Simulation summary

## CH2CCH adsorbed on Ru(0001)
rev-vdW-DF2 results
net Bader charge on the adsorbate: -0.67 e
work function change on adsorption (one adsorbate per 1.02 nm²): -0.47 eV
highest harmonic wavenumber of the adsorbate: 3065 cm-1

## SiHCl2/C54-TiSi2(111) (Si termination, Br precoverage 8.8 nm⁻²), surface cell area 1.36 nm²
rev-vdW-DF2 results
remark: the surface itself rearranges; the layer rearranges into a higher form than its reference, and a lower one may exist; an adsorbed state may be short-lived; the layer has a lower arrangement that the search missed; the search may have missed a lower arrangement of the layer; may include a further rebuilding of the surface; the layer is metastable
net Bader charge on the adsorbate: 0.12 e
work function change on adsorption: -0.01 eV
highest harmonic wavenumber of the adsorbate: 2184 cm-1

## Br2 adsorbate on non-crystalline HfO2 with an areal density of 6.7 OH groups per nm², intact molecule, surface coverage 0.84 nm^-2
r2SCAN+rVV10 results
remark: one small patch, and a learned potential made the glass
net Bader charge on the adsorbate: -0.18 e
vacuum level shift on adsorption: 0.52 eV

## Ta(N(CH3)2)5(NH3) adsorbed on N-terminated ε-TaN(10-11)
rev-vdW-DF2 results
remark: some starts fell apart, so it may be short-lived
net Bader charge on the adsorbate: -0.26 e
work function change on adsorption (one adsorbate per 1.96 nm²): -1.23 eV
highest harmonic wavenumber of the adsorbate: 3473 cm-1

## SiHOC(CF3)(CHC(CF3)(O)) adsorbed on Ir(111)
rev-vdW-DF2 results
net Bader charge on the adsorbate: 0.01 e
work function change on adsorption (one adsorbate per 1.61 nm²): 0.23 eV
highest harmonic wavenumber of the adsorbate: 2936 cm-1

## NMe3 adsorbed on amorphous SiO2 with 4.1 Si-CH3 per nm², intact molecule, surface coverage 0.69 nm^-2
r2SCAN+rVV10 results
remark: one small patch, and a learned potential made the glass
net Bader charge on the adsorbate: 0.03 e
vacuum level shift on adsorption: -0.01 eV

## H2 adsorbed on bare bixbyite In2O3(111), coverage 0.56 per nm², intact
r2SCAN+rVV10 results
net Bader charge on the adsorbate: 0.00 e
vacuum level shift on adsorption: -0.03 eV

## CH3CH adsorbate on Mo(321)
rev-vdW-DF2 results
net Bader charge on the adsorbate: -0.77 e
work function change on adsorption (one adsorbate per 1.11 nm²): -0.28 eV
highest harmonic wavenumber of the adsorbate: 2986 cm-1

## SiHCl adsorbed on NiSi(111) exposing both Ni and Si atoms
rev-vdW-DF2 results
net Bader charge on the adsorbate: -0.04 e
work function change on adsorption (one adsorbate per 1.16 nm²): 0.20 eV
highest harmonic wavenumber of the adsorbate: 2094 cm-1

## CH2 on a Si(100)-(2×1) slab whose dimer atoms each carry one Cl, intact molecule, surface coverage 0.85 nm^-2
r2SCAN+rVV10 results
remark: distant slab atoms move, so it may depend on the cell's size; at best metastable, as a reacted form is lower in r2SCAN+rVV10
net Bader charge on the adsorbate: -0.30 e
vacuum level shift on adsorption: -0.46 eV
magnitude of the adsorbate's Hirshfeld spin moment: 0.00 μB

## AlMe2Cl adsorbed on GaAs(100)-(2×2), ending in As-S pairs, intact molecule, surface coverage 0.78 nm^-2
r2SCAN+rVV10 results
net Bader charge on the adsorbate: 0.00 e
vacuum level shift on adsorption: 0.11 eV

## TiF4 adsorbed on the bare (111) facet of Cu, intact molecule, surface coverage 1.14 nm^-2
r2SCAN+rVV10 results
net Bader charge on the adsorbate: -0.11 e
work function change on adsorption: -0.03 eV

## HNMe2 adsorbed on Si0.5Ge0.5(100), with OH on each dimer's Si and H on its Ge, on alternate sides of the row, intact molecule, surface coverage 0.82 nm^-2
r2SCAN+rVV10 results
remark: one random arrangement of the alloy
net Bader charge on the adsorbate: 0.08 e
vacuum level shift on adsorption: -0.32 eV

## CH3NH adsorbed on CoSi(100) exposing both Co and Si atoms
rev-vdW-DF2 results
net Bader charge on the adsorbate: -0.64 e
work function change on adsorption (one adsorbate per 1.17 nm²): -0.49 eV
highest harmonic wavenumber of the adsorbate: 3360 cm-1

## CH3CCHC adsorbate on Ni(111)
rev-vdW-DF2 results
net Bader charge on the adsorbate: -0.65 e
work function change on adsorption (one adsorbate per 0.85 nm²): -0.70 eV
highest harmonic wavenumber of the adsorbate: 2977 cm-1

## MoO2Cl2* on Si-terminated tetragonal MoSi2(112) with Cl* preadsorbed at 4.8 nm⁻², surface cell area 1.24 nm²
rev-vdW-DF2 results
remark: the surface itself rearranges; the layer rearranges into a higher form than its reference, and a lower one may exist
net Bader charge on the adsorbate: -2.97 e
work function change on adsorption: -0.27 eV
highest harmonic wavenumber of the adsorbate: 691 cm-1